HISS run on •Ge≡Ge3 defect near the SiO₂/Ge(001) interface, 0.7 Å into the Ge from interface 1, total charge 0, reaction: Ge• + HCl → Ge-Cl + H (remark: one path at one site in one model; the released atom ends up bonded, not free; an end point may not be fully relaxed; not checked against measurements) finished: E_FS − E(DB⁰) − E(HCl, gas) = 0.73 eV
LC-ωPBE run on a Si dangling bond (backed by two Si and one O) near the interface of HfSiO4 on Si(001), 0.6 Å into the Si from interface 2, the lower (001) face of Si against HfSiO4, total charge 0, reaction: Si• + HCl → Si-Cl + H (remark: one path at one site in one model; the released atom ends up bonded, not free; an end point may not be fully relaxed; the path dips below its end; not checked against measurements) finished: E_FS − E(DB⁰) − E(HCl, gas) = 0.64 eV